Calculated properties

Crystal; Case; Theory; Remark; ¹⁷O C_Q [MHz]; EFG asymmetry parameter η
InGaZnO4 (amorphous, quench rate = 270 K/ps); O atom (bonded to 1 Ga and 2 Zn at 1.85 to 1.97 Å), pristine, quenched model 1; r2SCAN; "such values missed their lab check; a learned potential made the glass; the sign means little, as η is near 1"; 5.31; 0.96